Calculated properties

Compound & System & Functional & Remark & ΔE of ligand uptake [eV] \\
\hline
CuCl2(001) facet & reaction Cu(acac)* + Cl* + Hacac(g) → Cu(acac)2* + HCl(g) at a top Cu atom (originally bonded to 4 Cl), 1.67 nm² surface cell & rev-vdW-DF2//r2SCAN+rVV10 & not checked against measurements; a lower magnetic state may exist; a state is an ion pair, not a neutral adsorbed molecule; a state may be metastable; an electron also moves, which the equation doesn't show; its electronic state is in doubt & -0.16 \\
GaF3(01-12) surface at its five-coordinated site & reaction Ga* + F* + Hhfac(g) → Ga(hfac)* + HF(g) at a top Ga atom (originally bonded to 5 F), 2.01 nm² surface cell & r2SCAN+rVV10 & not checked against measurements & -1.05 \\
glassy HfF4 & reaction Hf(PMe3)* + PMe3(g) → Hf(PMe3)2* at a top Hf atom (originally bonded to 6 F), 1.39 nm² surface cell & r2SCAN+rVV10 & not checked against measurements; a state may be metastable; one site of one small amorphous model & -0.53 \\
amorphous Al2O3 with 7.2 F per nm² & reaction AlCl2* + F* + HCl(g) → AlCl3* + HF(g) at a top Al atom (originally bonded to 2 O and 2 F), 1.11 nm² cell & RPBE//r2SCAN+rVV10 & not checked against measurements; a state may be metastable; one patch of a glass that a learned potential made; the surface is metastable, as it has a lower form & 1.18 \\